Formula	Case	Method	Remark	Result
amorphous InZnO_x (In/Zn = 1/5)	Zn atom (neighbours O at 1.90, 1.90 and 1.91 Å; nearest metal Zn at 2.74 Å; 2.08 Å from the defect) at an O vacancy (charge +2; the missing O was bonded to 4 Zn; nearest metals Zn at 2.0 Å, Zn at 2.1 Å, Zn at 2.3 Å, Zn at 2.5 Å and Zn at 3.3 Å)	DFT-r2SCAN	such values missed their lab check; a learned potential made the glass; includes a lasting rearrangement of the glass	⁶⁷Zn quadrupolar coupling constant C_Q 52.0 MHz; quadrupole asymmetry parameter η 0.07
an extra Sn atom in hydrogenated amorphous silicon carbide (SiC:H) with 42% H	charge +1, Fermi level at mid-gap, mean over cells' lowest sites	r²SCAN+rVV10 on r²SCAN geometries	not checked against measurements; the glass is a bond-switching model	solution energy with respect to elemental bulk Sn 2.93 eV; incorporation energy relative to an isolated Sn atom -0.46 eV
cubic Y2O3	germanium at the yttrium position complexed with hafnium at the yttrium position, charge -1, spin 1/2, on the Y site with 6 O at a mean 2.28 Å and the Y site with 6 O at a mean 2.28 Å, about C1 symmetry, nucleus: O with 3 Y at 2.14 to 2.21 Å, 3.39 Å from the atom with the most spin	r²SCAN on HSE06 geometries	in a test radical the isotropic part was over 25% off the all-electron value	¹⁷O isotropic hyperfine coupling constant -13.9 MHz; ¹⁷O dipolar hyperfine coupling T (A∥ = a_iso + 2T) -2.32 MHz
bare α-Al2O3(1-102)	etch step *Al + *OH + HCl(g) → *Al-Cl + H2O(g) (HCl turning OH into H2O; once the site has reacted with 1 HCl), 1.22 nm² cell	HSE06-D3(BJ)//r²SCAN+rVV10	not checked against measurements	adsorption energy E_ads before reaction (negative = exothermic) -0.61 eV; energy of the separated products relative to the separated reactants 0.81 eV; ΔE_rxn from isolated reactants to adsorbed products (before desorption) -0.45 eV